DFT results

tetragonal Li₂TlCa₄InO₈ (I4mm, tetragonal)
functional: r²SCAN+rVV10
theoretical electronic band gap: 0.47 eV